Formula, Case, Theory, Remark, Log10 of the forward rate constant in s⁻¹ (200 °C), Log10 of the forward rate constant in s⁻¹ (300 °C), Log10 of the forward rate constant in s⁻¹ (400 °C)
"adsorbed Co(CO)3(NO) splitting into adsorbed Co(CO)2(NO) and adsorbed CO on the Si-terminated (111) facet of CoSi2, precovered with 3.6 CO nm⁻²", 1.12 nm² cell, harmonic transition-state theory on rev-vdW-DF2, "this method missed its lab check on clean surfaces' barriers; may be too fast, as any rise to the separated fragments isn't counted", 7.9, 8.8, 9.4